Computed values

Formula, Space group, Case, Functional, Remark, Formation energy [eV]
ordered ZrTa0.5Nb0.5Te4, P-3m1, "neutral Zr vacancy, pure-element reservoirs, 36-atom supercell", r2SCAN+D3(BJ), -, 5.1
Al3As3In4P4, P1, "neutral As vacancy (next to 3 Al and 1 In), pure-element reservoirs, 28-atom supercell", DFT-PBEsol, -, 3.6
GeRhTe3, -, "neutral Rh on the Te site in a sheet, pure-element reservoirs, 30-atom supercell", DFT-PBEsol, "doubtful: a missing or small moment may come from starting with too little spin, or none", 2.8
Sc4AgAl3, Pmmm, "neutral Al vacancy (site 1 of 2), 32-atom cell, from the pure elements", r2SCAN+SOC, doubtful: it includes the strain energy of another functional's geometry, 1.7
Ti3CuAl2, P2/m, "neutral Al vacancy (site 1 of 3), 24-atom cell, from the pure elements", DFT-PBEsol, -, 2.9
alpha-B2CaH8, Fddd, "neutral H vacancy (site 1 of 2), pure-element reservoirs, 44-atom supercell", hybrid DFT (HSE06), -, 1.9
hexagonal niobium diboride, -, "neutral C at an interstitial site, supercell of 24 atoms, under niobium-rich conditions", SCAN, doubtful: it includes the strain energy of another functional's geometry, 6.2
calcium copper silicide CaCu11Si, P-1, "neutral Cu vacancy (next to 8 Cu and 2 Si), pure-element reservoirs, 26-atom supercell", PET-OMat-S (machine-learned potential), -, 0.9
Sc-Zr-In compound ScZr9In2, P4/mmm, "neutral Sc on the In site, pure-element reservoirs, 24-atom supercell", hybrid DFT (HSE06), doubtful: it includes the strain energy of another functional's geometry, 1.5
ordered TaW2.5Mo0.5, Pbam, "neutral W vacancy (site 2 of 3), pure-element reservoirs, 32-atom supercell", hybrid DFT (HSE06), doubtful: it includes the strain energy of another functional's geometry, 5.5
IrCoNi2Al4, R-3m, "neutral Co-on-Ni antisite, 32-atom cell, from the pure elements", MACE-MPA-0 (machine-learned potential), -, 0.0
cadmium mercury sulfide Cd2HgS3, P3m1, "neutral Cd vacancy (site 2 of 2), pure-element reservoirs, 24-atom supercell", DFT (r2SCAN), -, 4.2